We ran HISS on monoclinic BaGd2O3 in C2/m and found that its volume is 16 Å³ per atom.
When orthorhombic NiSiGe in Pmn21 is calculated with DFT (LDA), the volume is 14 Å³ per atom.
When hexagonal Ca2NI in P63/mmc is calculated with SevenNet-0 (machine-learned potential), the volume is 23 Å³ per atom.
We ran DFT-HSE06 on wolframite-type NiMoO4 (-2% isotropic strain within the (010) plane) (remark: not the ground state) and found that its volume is 10 Å³ per atom.